Calculated properties

- bare monoclinic HfO2(-111), reaction CCTBA → CO* + C11H10Co2O5* (dissociative adsorption), periodic surface cell, 1.31 nm²: r²SCAN+rVV10 TS distance between the Co and O atoms that become bonded 2.21 angstrom, TS distance between the C and Hf atoms that become bonded 2.89 angstrom, d(Co–C) at the TS (bond cleaved) 1.86 angstrom, lower bound on the TS imaginary frequency 317 cm^-1